* trigonal Sc(BH<sub>4</sub>)H<sub>2</sub> (space group #147): DFT-PBE formation energy -0.25 eV atom⁻¹
* orthorhombic SrMn<sub>2</sub>O<sub>4</sub> (space group #40): DFT-r2SCAN D<sub>calc</sub> 5.26 g/cm^3, E<sub>compound</sub> − E<sub>competing</sub> phases 47 meV atom⁻¹, energy of cohesion 5.21 eV atom⁻¹